Calculated properties

- Co3 Ir5 in P4/mmm, No. 123: SevenNet-l3i5 (machine-learned potential) B<sub>0</sub> 272 GPa
- Nb2 O6 Pb1 in C2/m, No. 12: PET-MAD-S 1.6 (machine-learned potential) B<sub>0</sub> 87 GPa